ωB97M-V/SMD//B3LYP-D4 with no outer waters predicts that [BaF(H2O)7]⁺ in aqueous solution (distorted dodecahedral, singlet) has a Wiberg index W_Ba–F of 0.05 and a max Wiberg BO for Ba–aqua bonds of 0.04.